SCAN gives CaAs2O4 [No. 139] a hole conductivity effective mass (directional harmonic mean) of 0.504 m0.